{"formula": "In3ScN4", "sg": "Pm-3m", "case": "+2.4% uniaxial strain along [111]", "xc": "PBE", "lattice constant a [Å]": 4.692, "density [g/cm³]": 7.166, "mean distance to the nearest neighbour [Å]": 2.346, "shortest distance from In to its first shell of neighbours [Å]": 2.346, "longest distance from In to its first shell of neighbours [Å]": 2.346, "mean transverse strain [%]": -0.454}
{"formula": "aluminum", "case": "started as R-3m", "observed": "bulk modulus = 70 GPa (typical value)", "xc": "EAM (force field)", "bulk modulus [GPa]": 75}